At the LDA level, a (11-20) slab of ZnSiN2 (zinc silicon nitride) in P3m1 (slab thickness = 7.6 Å) shows a surface energy of 1.64 J/m2.

According to LDA, the GaAl2As3(11-20) surface in P3m1 (slab thickness = 10.1 Å) (remark: doubtful: it includes the strain energy of another functional's geometry) has a surface energy of 0.87 J/m2.

According to LDA+U, the B4 zinc monoxide(10-10) surface (slab thickness = 5.6 Å) (remark: doubtful: it includes the strain energy of another functional's geometry) has a surface energy of 1.07 J/m2.

According to PBEsol, the Co2Cu2Al(001) surface in I4/mmm (slab thickness = 14.6 Å) (remark: doubtful: it includes the strain energy of another functional's geometry) has a surface energy of 2.15 J/m2.

At the PBEsol level, the TaTiSi4(110) surface in F222 (slab thickness = 8.3 Å) shows a surface energy of 2.69 J/m2.

At the CHGNet 0.3.0 (machine-learned potential) level, the B27 iron monoboride(010) surface (slab thickness = 5.9 Å) shows a surface energy of 1.68 J/m2.

According to r2SCAN, the ordered Zr0.5Ti0.5O2(100) surface in Pmn21 (slab thickness = 7.8 Å) has a surface energy of 0.53 J/m2.

According to rigid-ion Morse (force field), the ordered Mg0.6Zn0.4O(110) surface in I4/mmm (slab thickness = 4.2 Å) has a surface energy of 1.05 J/m2.

At the PBE+D3(BJ) level, the (11-20) surface of Ga2CS in R3m (7.0 Å film) (remark: doubtful: it includes the strain energy of another functional's geometry) shows a surface energy of 1.21 J/m2.

At the MACE-MPA-0 (machine-learned potential) level, the Ag3Al4(11-20) surface in R3m (slab thickness = 4.4 Å) shows a surface energy of 0.84 J/m2.

At the MACE-MPA-0 (machine-learned potential) level, the LaAgCu(11-20) surface in P-6m2 (slab thickness = 11.5 Å) shows a surface energy of 0.85 J/m2.

At the PBE level, the ZrCuInBi(100) surface in P4/nmm (slab thickness = 4.2 Å) shows a surface energy of 0.54 J/m2.

At the r2SCAN level, the Pb6SeTe5(10-10) surface in P-3m1 (slab thickness = 7.8 Å) shows a surface energy of 0.36 J/m2.

At the PBEsol level, the Sc3Pb(100) surface in I4/mmm (slab thickness = 6.5 Å) shows a surface energy of 1.25 J/m2.

At the MEAM (force field) level, the B2 CoFe(110) surface (slab thickness = 10.0 Å) shows a surface energy of 2.48 J/m2.

According to PBE+D3, the (010) surface of SiO2 in Cc (4.4 Å film) (remark: doubtful: it includes the strain energy of another functional's geometry) has a surface energy of 0.70 J/m2. As measured, SiO2 (amorphous) has a mean surface energy of 0.26 J/m² (siloxane (Si-O-Si) surface).

According to PBEsol, the In3P2Sb(010) surface in Imm2 (slab thickness = 6.5 Å) has a surface energy of 0.69 J/m2.

According to PBE, the K2PtH4(100) surface in I4/mmm (slab thickness = 8.5 Å) (remark: doubtful: it includes the strain energy of another functional's geometry) has a surface energy of 0.28 J/m2.

According to r2SCAN+rVV10, a (100) slab of TiSi (titanium monosilicide) in Cmmm (slab thickness = 3.6 Å) (remark: doubtful: it includes the strain energy of another functional's geometry) has a surface energy of 1.79 J/m2.

According to PBE+D3(BJ), the ε-Au3In(100) surface (slab thickness = 7.1 Å) (remark: doubtful: it includes the strain energy of another functional's geometry) has a surface energy of 1.35 J/m2.

According to PBE, the ordered InP0.6As0.4(100) surface in Imm2 (slab thickness = 8.6 Å) has a surface energy of 0.52 J/m2.

According to r2SCAN, a (001) slab of ScNbO4 (scandium orthoniobate) in I41/a (slab thickness = 8.0 Å) (remark: doubtful: it includes the strain energy of another functional's geometry) has a surface energy of 0.91 J/m2.

According to PBE, the (110) surface of BNbO4 in I41/amd (8.7 Å film) (remark: doubtful: it includes the strain energy of another functional's geometry) has a surface energy of 1.12 J/m2.

At the PBE level, the PbSn4Se5(110) surface in I4/mmm (slab thickness = 12.0 Å) (remark: doubtful: it includes the strain energy of another functional's geometry) shows a surface energy of 0.07 J/m2.

According to rSCAN, the (10-10) surface of AgCl in P63mc (7.3 Å film) (remark: doubtful: it includes the strain energy of another functional's geometry) has a surface energy of 0.13 J/m2.

At the PW91 level, the AuPdSn2(11-20) surface in P-3m1 (slab thickness = 8.5 Å) (remark: doubtful: it includes the strain energy of another functional's geometry) shows a surface energy of 0.77 J/m2.

At the LDA level, the TiMoN2(10-10) surface in P-3m1 (slab thickness = 9.9 Å) (remark: doubtful: it includes the strain energy of another functional's geometry) shows a surface energy of 2.35 J/m2.

At the PBEsol+D3(BJ) level, the ordered In0.5Ga0.5P0.5As0.5(11-20) surface in R3m (slab thickness = 8.3 Å) (remark: doubtful: it includes the strain energy of another functional's geometry) shows a surface energy of 0.93 J/m2.

According to PBEsol, the (110) surface of Cd2ZnTe3 in Cmc21 (13.2 Å film) has a surface energy of 0.25 J/m2.

According to r2SCAN, the ordered ZnS0.5Se0.5(11-20) surface in P3m1 (slab thickness = 5.9 Å) (remark: doubtful: it includes the strain energy of another functional's geometry) has a surface energy of 0.44 J/m2.

At the PBEsol level, the (111) surface of In in Im-3m (7.7 Å film) (remark: doubtful: it includes the strain energy of another functional's geometry) shows a surface energy of 0.45 J/m2. As measured, In (I4/mmm) has a mean surface energy of 0.63 J/m² (generally measured just below melting point).

According to MACE-MPA-0 (machine-learned potential), the (001) surface of Sr2CuO3 in Immm (19.1 Å film) has a surface energy of 0.51 J/m2.